Nb2Ru (Fmmm, no. 69) by MACE-MPA-0 (machine-learned potential) → K0 227 GPa
LaInZnTe2Se (Pm, no. 6) by r2SCAN → K0 19 GPa
TaIrCu2Ni2 (Imm2, no. 44) by SevenNet-l3i5 (machine-learned potential) → K0 187 GPa
Ba7Sr4Ca (P-3m1, no. 164) by PBEsol → K0 11 GPa